Calculated properties

Formula & Space group & Method & Result \\
\hline
Zr2VN2 & C2/m, No. 12 & DFT (r2SCAN) & unscreened plasma frequency 3.44 eV; Fermi-surface rms average of vF 3.89 ×10⁵ m/s; ρ0λ product 17.4 ×10⁻¹⁶ Ω m²; ωp,min 2.21 eV; maximum plasma frequency 4.24 eV; ρ × λ (best axis) 12.4 ×10⁻¹⁶ Ω m² \\
LaRh3Sn2 & Imma, No. 74 & DFT (r2SCAN) & unscreened plasma frequency 1.98 eV; Fermi-surface rms average of vF 4.20 ×10⁵ m/s; ρ0λ product 58.3 ×10⁻¹⁶ Ω m²; ωp,min 1.46 eV; maximum plasma frequency 2.55 eV; ρ × λ (best axis) 44.3 ×10⁻¹⁶ Ω m² \\
Ni3O4 & C2/m, No. 12 & r2SCAN+U & unscreened plasma frequency 0.24 eV; Fermi-surface rms average of vF 1.01 ×10⁵ m/s; ρ0λ product 909 ×10⁻¹⁶ Ω m²; ωp,min 0.03 eV; maximum plasma frequency 0.31 eV; ρ × λ (best axis) 564 ×10⁻¹⁶ Ω m² \\
K3Li2F7 & P2/m, No. 10 & DFT (r2SCAN) & unscreened plasma frequency 1.32 eV; Fermi-surface rms average of vF 1.52 ×10⁵ m/s; ρ0λ product 48.9 ×10⁻¹⁶ Ω m²; ωp,min 0.02 eV; maximum plasma frequency 1.64 eV; ρ × λ (best axis) 32.1 ×10⁻¹⁶ Ω m² \\
La2YZnO & P4/mmm, No. 123 & DFT (r2SCAN) & unscreened plasma frequency 4.09 eV; Fermi-surface rms average of vF 4.69 ×10⁵ m/s; ρ0λ product 14.3 ×10⁻¹⁶ Ω m²; ωp,min 4.03 eV; maximum plasma frequency 4.12 eV; ρ × λ (best axis) 14.1 ×10⁻¹⁶ Ω m² \\
Zr6Rh7Ga16 & Fm-3m, No. 225 & DFT (r2SCAN) & unscreened plasma frequency 2.27 eV; Fermi-surface rms average of vF 2.36 ×10⁵ m/s; ρ0λ product 24.4 ×10⁻¹⁶ Ω m² \\
Sr3Ni2Ir7 & R-3m, No. 166 & DFT (r2SCAN) & unscreened plasma frequency 3.39 eV; Fermi-surface rms average of vF 3.15 ×10⁵ m/s; ρ0λ product 14.6 ×10⁻¹⁶ Ω m²; ωp,min 2.68 eV; maximum plasma frequency 3.69 eV; ρ × λ (best axis) 12.8 ×10⁻¹⁶ Ω m² \\
Pd4SnTe & Cmcm, No. 63 & DFT (r2SCAN) & unscreened plasma frequency 3.42 eV; Fermi-surface rms average of vF 5.08 ×10⁵ m/s; ρ0λ product 22.9 ×10⁻¹⁶ Ω m²; ωp,min 3.25 eV; maximum plasma frequency 3.61 eV; ρ × λ (best axis) 21.9 ×10⁻¹⁶ Ω m² \\